Calculated properties

formula  space group  method  result
Ga1 Ni1 Ti1  P-6m2  r²SCAN  interband imaginary permittivity ε″ at 0.5 eV 19; interband imaginary permittivity ε″ at 0.75 eV 36; interband imaginary permittivity ε″ at 1 eV 27; interband imaginary permittivity ε″ at 1.25 eV 21; interband imaginary permittivity ε″ at 1.5 eV 24; interband imaginary permittivity ε″ at 2 eV 22
YIrB4  Pbam  r²SCAN  interband imaginary permittivity ε″ at 0.5 eV 25; interband imaginary permittivity ε″ at 0.75 eV 23; interband imaginary permittivity ε″ at 1 eV 15; interband imaginary permittivity ε″ at 1.25 eV 16; interband imaginary permittivity ε″ at 1.5 eV 14; interband imaginary permittivity ε″ at 2 eV 9.3
LaCoIn2  Cmcm  r²SCAN  interband imaginary permittivity ε″ at 0.5 eV 26; interband imaginary permittivity ε″ at 0.75 eV 29; interband imaginary permittivity ε″ at 1 eV 22; interband imaginary permittivity ε″ at 1.25 eV 19; interband imaginary permittivity ε″ at 1.5 eV 24; interband imaginary permittivity ε″ at 2 eV 23
L10 NiCu  -  r²SCAN  interband imaginary permittivity ε″ at 3 eV 11; interband imaginary permittivity ε″ at 5 eV 5.3